Computed values

The reaction TiCl4 → TiCl3* + Cl* at a full inhibitor layer of acetylacetone (enol) (bound by Hacac → C5H7O2* + ½ H2; 2.5 per nm²) on clean Ru(0001) (1.57 nm² cell, gas at 10 Pa) was studied in transition-state theory on r2SCAN+rVV10 (remark: not checked against measurements; from a constrained structure, not a true saddle; other bonds change too; the inhibitors move aside, over an unknown barrier; the top may be a constrained point on the way into the layer; with estimated vibrations), where its log10 of the prefactor of the reaction from the adsorbed state in s⁻¹ (250 °C) equals 12.1 and its log10 of the rate constant of the reaction from the adsorbed state in s⁻¹ (250 °C) equals 9.5.